First-principles data

| crystal | symmetry | case | functional | remark | result |
|---|---|---|---|---|---|
| bare TiN(100) | - | recoil ejection of N from the surface, kick along the outward normal to the N atom, which has 5 N-Ti bonds to the surface and is outermost, 0.71 nm² cell at 0 K, one trajectory after a recoil of 9.635 eV | r2SCAN molecular dynamics | - | N rise (t = 62.61 fs) 3.50 Å |
| dissociation step *CCCO → *C2 + *CO on the (10-15) facet of Ru | - | - | optB88-vdW//rev-vdW-DF2 | not checked against measurements | ΔE_rxn (species adsorbed separately) -0.93 eV |
| bond scission of adsorbed SiH3F that gives SiH2F* and H* on molybdenum (110) | - | - | r2SCAN+rVV10//rev-vdW-DF2 | not checked against measurements | ΔE_rxn (species adsorbed separately) -0.38 eV |
| monoclinic HfO2 | P21/c | F on O's site next to interstitial H, on the O site with 3 Hf neighbours at a mean 2.08 Å, net spin 1 μB at charge -1 and 0 μB at charge -2, in a metastable form at charge -2 | DD-r2SCAN | one charge is never the lowest (negative U); such values missed their lab check | lattice relaxation energy in charge state -1, starting from the relaxed structure of charge state -2 0.89 eV; Huang-Rhys parameter for charge state -1, from the relaxed geometry of charge state -2 25; effective mode energy in charge state -1, one-dimensional -1/-2 configuration coordinate 28 meV; effective mode energy in charge state -2, one-dimensional -1/-2 configuration coordinate 28 meV |
| an isolated pair of neutral F and Xe atoms | - | lowest electronic state found, relative to the separate atoms | scalar-relativistic MP2 | not checked against measurements | V(r = 0.2 Å) 8775.5 eV; V(r = 0.25 Å) 5406.6 eV; V(r = 0.3 Å) 3579.5 eV; V(r = 0.35 Å) 2499.3 eV; V(r = 0.4 Å) 1788.8 eV; V(r = 0.45 Å) 1294.8 eV |
| LaF3 (0001) surface | - | reaction LaBr2* + F* + SiBr4(g) → LaBr3* + SiFBr3(g) at a top La atom (originally bonded to 9 F), 1.33 nm² cell | r2SCAN+rVV10 | not checked against measurements | ΔE of ligand uptake -0.72 eV |
| one Zn atom on free-standing pristine monolayer 1T-HfSe2 | - | - | HSE06+rVV10 on r2SCAN+rVV10 geometries | the same calculation in r2SCAN+rVV10 missed its lab check; may not be converged | energy of the transition state for crossing the sheet, with the free atom as zero 2.60 eV |
| amorphous indium gallium oxide with an atomic In:Ga ratio of 1:5 | - | Ga atom (neighbours O at 1.85, 1.86, 1.90 and 1.92 Å; H at 2.06 Å; nearest metal Ga at 3.00 Å; 2.06 Å from the defect) at an O vacancy holding two H (charge +1; as two H on metals; the missing O was bonded to 1 In and 3 Ga; nearest metals Ga at 2.1 Å, Ga at 2.3 Å, In at 2.3 Å, Ga at 2.9 Å and In at 3.6 Å) | r2SCAN meta-GGA | a learned potential made the glass; the structure isn't a minimum in HSE06; this form is never the stable one in HSE06 | l = 0 component of the spin population in the atom's PAW augmentation sphere -0.007 electrons; on-site p spin magnetisation within the PAW radius 0.003 electrons; n_d↑ − n_d↓ in the atom's PAW sphere 0.016 electrons |
| O vacancy with 2 added H atoms near the amorphous SiO2/amorphous InGaZnO4 interface | - | 0.7 Å into the amorphous InGaZnO4 from interface 2 | HSE06 hybrid DFT | one site in one model; a lower structure may be missing; the passivant doesn't stay bonded at the defect; includes a wider rearrangement of the stack; an unsure charge correction; its depth differs with its charge; not checked against measurements | energy released on binding 2 free H atoms, for E_F = E_VBM of amorphous InGaZnO4 10.75 eV; total binding energy with respect to 2 isolated H atoms (positive = stable), Fermi level at the middle of the a-InGaZnO4 band gap 8.12 eV; binding energy of 2 H relative to free atoms (positive = bound), with the Fermi level at the conduction band minimum of amorphous InGaZnO4 5.50 eV |
| Al7BN8 | Cm | Sb_Al, an ordered alloy, on the 4b site with 4 N neighbours at a mean 1.90 Å | HSE06 hybrid DFT | a charge may not be stable; the host's gap may be too narrow | charge-state transition level (+/2+) referenced to the VBM 2.76 eV; charge-state transition level (+/2+) under the CBM 2.30 eV; charge-state transition level (0/+) referenced to the VBM 2.78 eV; charge-state transition level (0/+) under the CBM 2.27 eV |
| isolated neutral Sb–Au atom pair | - | lowest electronic state found, head-on collision, by centre-of-mass energy | scalar-relativistic Hartree-Fock | not checked against measurements | turning-point distance for a collision energy of 1000 eV 0.769 Å; turning-point distance for a collision energy of 3000 eV 0.565 Å |
| *CNC(CH3)NC + *O → *CNC(CH2)NC + *OH on Co(0001) | - | - | optB88-vdW//rev-vdW-DF2 | the same calculation in rev-vdW-DF2 missed its lab check | activation energy relative to the separately adsorbed reactants 1.39 eV |
| OSG (SiCOH) with one methyl group per three Si atoms (modeled as Si30C10O55H30) | - | one Kr atom, at one cell's bottleneck, in a ring of 11 Si and 11 O atoms, centred 1.21 Å from the nearest atom of the undisturbed glass, closest contact Kr to H 2.64 Å | r2SCAN+rVV10 | the glass is a bond-switching model | hop distance over the barrier 7.6 Å; maximum host-atom displacement between the endpoints of the migration step 2.3 Å; activation energy for that single hop out of the shallower well (coarser computational settings) 0.29 eV; single-jump E_a from the more stable side (coarser settings) 1.04 eV |
| a-In2O3 | - | In atom (bonded to 6 O at 2.06 to 2.61 Å), defect-free, quenched sample 4 | r2SCAN meta-GGA | such values missed their lab check, which had only other elements; a learned potential made the glass | nuclear quadrupole interaction constant C_Q(¹¹⁵In) 187 MHz; EFG asymmetry parameter η 0.71 |
| amorphous InGaZnO4 surface at a coverage of 6.9 OH per nm² | - | O atom (in CH4GaO; bonded to H and Ga, and to Ga of the surface) of the adsorbed product of the step O-GaMe2* + H2O → O-GaMe(OH)* + CH4 (earlier: GaMe3 binds at O-H and loses Me as CH4), coverage 0.86 per nm² | r2SCAN on r2SCAN+rVV10 geometries | one small patch, and a learned potential made the glass; the surface is metastable, as it has a lower form; the product may have lower forms | ground-state Bader charge of O -1.27 e; Bader charge of O with the core hole (hole charge included) -0.82 e; adsorbate's uptake of Bader electrons in response to core ionisation (overstates the charge transfer) 0.25 |
| methylated amorphous SiO2 with 2.8 × 10¹⁴ Si-CH3/cm² and 1.4 × 10¹⁴ OH/cm² (SiOCH model) | - | TiCl4 adsorbed, 1.45 nm² cell | transition-state theory on r2SCAN+rVV10 | not checked against measurements; one patch of a glass that a learned potential made; the slab may have a lower form | Arrhenius E_a for molecular desorption at 250 °C 0.47 eV; log10 of the pre-exponential factor for molecular desorption in s⁻¹ at 250 °C 16.8; 150 °C rate constant for desorption as the intact molecule, as log10(k/s⁻¹) 11.1; 250 °C rate constant for desorption as the intact molecule, as log10(k/s⁻¹) 12.2; 350 °C rate constant for desorption as the intact molecule, as log10(k/s⁻¹) 13.0 |
| aqueous cleavage of the Si-H bond of Si(SiH3)3-H (a cluster model of silicon) by HF with H3O⁺ | - | 3 further explicit waters, etchant at 1 mol/L, its parts already together, direct path with no adduct | LC-ωPBE-D3(BJ)/SMD//B3LYP-D4 | this method missed its lab check | effective activation Gibbs energy at 25 °C (maximum rise above the lowest preceding minimum, reactants included) 117.4 kJ mol⁻¹; decadic logarithm of the Eyring–Polanyi rate per bond in s⁻¹ at 25 °C with the pre-formed etchant complex at 1 mol dm⁻³ -7.8 |
| zinc-blende GaAs | F-43m | Si on As's site | DD-RSH-CAM | this method missed its lab check | highest stable charge state 0.00 e; lowest stable net charge -1 e |
| gas-phase dissociative ionization e⁻ + acnac → CH3NCCHC(O)CH3⁺ + CH3 + 2 e⁻ | - | parent molecule: the neutral radical of the 4-methylamino-3-penten-2-onato ligand | ωB97M-V//ωB97X-D3(BJ) | not checked against measurements | 0 K thermochemical threshold energy 9.68 eV |
| boron at the symmetric [1-10] tilt boundary Σ3 (112) of fcc iridium | - | interstitial, 5.52 solute atoms per nm² | PBEsol + Landauer transport | the same calculation in r2SCAN missed its lab check on pure metals' clean boundaries; may not be converged | RA_doped − RA_clean -0.051 fΩ m²; AR 0.512 fΩ m²; average electron reflection coefficient 50.7 %; Landauer–Büttiker conductance per unit area 0.9910 ×10¹⁵ S/m² |
| gas-phase dissociative ionization e⁻ + NiCl2(py) → NiCl2 + pyridine⁺ + 2 e⁻ | - | py: pyridine | PBE0-D3(BJ)//ωB97X-D3(BJ) | not checked against measurements | 0 K thermochemical threshold energy 10.34 eV |
| clean copper (111) surface | - | reaction Hf(NMe2)4 → C8H23HfN4* + H* (by C-H scission; Hf(NMe2)4 = tetrakis(dimethylamido)hafnium) at a full inhibitor layer of 2,2,6,6-tetramethyl-3,5-heptanedione (enol) (bound by Hthd → C11H19O2* + ½ H2; 1.3 per nm²), 1.48 nm² cell | r2SCAN+rVV10 | not checked against measurements; the inhibitors move aside, over an unknown barrier | transition-state energy relative to the separated reactants 0.05 eV; E_a from the adsorbed state 1.07 eV; final-state energy with products adsorbed, relative to reactants at infinite separation -0.36 eV |
| BaIrIn4 | Pmma | r2SCAN structure, axes b < c < a | r2SCAN meta-GGA | - | product of bulk resistivity and electron mean free path for current along a, with constant mean free path 30.7 ×10⁻¹⁶ Ω m²; (ρ₀λ)_b, constant mean free path 20.8 ×10⁻¹⁶ Ω m²; ρ₀λ product along c (constant mean free path approximation) 39.9 ×10⁻¹⁶ Ω m²; ρλ product (constant mean free path, from the direction-averaged conductivity) 28.4 ×10⁻¹⁶ Ω m² |
| Si dangling bond (backed by three O) with added H near the interface of SiO2 on Si(001) (model 2) | - | 2.6 Å into the amorphous SiO2 from interface 1 | r2SCAN meta-GGA | one site in one model; shallow levels aren't counted; a lower structure may be missing | stable defect charge state q from VBM to CBM of Si 0.00 e |